Simulation summary

Within r2SCAN meta-GGA, the (100) surface of orthorhombic MgSiN2 (Pna21) is found to have a surface energy σ of 2.1 J m⁻². orthorhombic HfNiAs₂ (Pnma) was studied in r2SCAN+rVV10, where its magnetic moment per atom equals 0.0 μB per atom. monoclinic CuCoInO₄ (P2/m) was studied in r2SCAN+U, where its magnetic moment per atom equals 0.0 μB per atom. trigonal AlZrMoS₅ (P3) was studied in r2SCAN+rVV10, where its formation energy per atom equals -1.3 eV per atom. orthorhombic MnPdGe₂ (Pmn2₁) was studied in r2SCAN meta-GGA, where its maximum magnetic moment on an individual atom equals 3.25 μB, its μ0M equals 0.54 T, its Fermi-level spin polarization magnitude equals 21 % and its energy advantage of parallel spin alignment over the best alternative arrangement equals 52 meV per magnetic atom. orthorhombic Ir₃MoO₈ (Immm) was studied in r2SCAN meta-GGA, where its volume equals 11 Å^3/atom. monoclinic K₃TlSc₂S₆ (C2/m) was studied in HSE06 hybrid DFT, where its theoretical lowest direct bandgap equals 2.31 eV and its density ρ equals 3.50 g cm⁻³. Zr3Co3GaSi2 (Pnma) was studied in r2SCAN meta-GGA, where its formation energy per atom equals -0.7 eV per atom.